{"compound": "α-quartz SiO2", "system": "Si_{i} center, N↑ − N↓ equivalent to 0 μB at q = +4 and 1 μB at q = +3, higher-lying local minimum at q = +3", "method": "HISS", "remark": "one charge is never the lowest (negative U); an unsure charge correction; one vibration describes it poorly; such values missed their lab check", "Huang Rhys factor (charge +4, from the geometry of charge +3)": 89, "effective phonon energy (charge +4, along the +4/+3 configuration coordinate) [meV]": 39, "effective phonon energy (charge +3, along the +4/+3 configuration coordinate) [meV]": 22}
{"compound": "monoclinic HfO2", "space_group": "P2_1/c", "system": "Hf-site Tc, total spin moment of 1 μB in the -2 charge state and 0 μB in the -3 charge state", "method": "r²SCAN", "remark": "one charge is never the lowest (negative U); a lower electronic state was found; one vibration describes it poorly; such values missed their lab check", "Huang Rhys factor (charge -2, from the geometry of charge -3)": 49, "effective phonon energy (charge -2, along the -2/-3 configuration coordinate) [meV]": 21, "Huang Rhys factor (charge -3, from the geometry of charge -2)": 42, "effective phonon energy (charge -3, along the -2/-3 configuration coordinate) [meV]": 24}
{"compound": "beta-Si3N4", "system": "Se_{N} center, at the N site with 3 Si neighbors (average distance 1.74 Å), spin moment 1 μB in the -2 charge state and 0 μB in the -3 charge state", "method": "DD-r2SCAN", "remark": "it has rearranged away from the named sites; one charge is never the lowest (negative U); one vibration describes it poorly; such values missed their lab check", "Huang Rhys factor (charge -2, from the geometry of charge -3)": 45, "effective phonon energy (charge -2, along the -2/-3 configuration coordinate) [meV]": 30, "Huang Rhys factor (charge -3, from the geometry of charge -2)": 30, "effective phonon energy (charge -3, along the -2/-3 configuration coordinate) [meV]": 31, "emission width at 0 K (hole capture at charge -3) [eV]": 0.47}
{"compound": "InGaZnO4", "space_group": "P2/m", "system": "interstitial H next to interstitial O, with its cations ordered, net spin 1 μB at charge +2 and 0 μB at charge +1, in a metastable form at charge +1", "method": "DD-r2SCAN", "remark": "the pair isn't bound at some charges; one vibration describes it poorly; from an extrapolated curve; such values missed their lab check", "Huang Rhys factor (charge +2, from the geometry of charge +1)": 30}